Simulation summary

With LDA, we obtain for anatase TiO2 with 1 Sr for Ti and 2 Ta for Ti in 16 formula units (lowest arrangement found, stress-free) (remark: the same calculation in r2SCAN+rVV10 missed its lab check; the rutile cell can't hold a distortion that may lower it; these methods wrongly put other TiO2 phases below rutile) an energy with the rutile phase taken as zero of -28.9 meV per formula unit.
With HSE06 on r2SCAN+rVV10 geometries, we obtain for an α-PbO2-type TiO2 supercell (16 formula units) containing 1 Pb_Ti and 2 F_O substitutional defects (lowest-energy configuration found, zero stress) (remark: the same calculation in r2SCAN+rVV10 missed its lab check; the rutile cell can't hold a distortion that may lower it; the α-PbO2-type cell is partly reconstructed; these methods wrongly put other TiO2 phases below rutile; the α-PbO2-type cell's phonons weren't tested) an energy with the rutile phase taken as zero of -16.9 meV per formula unit.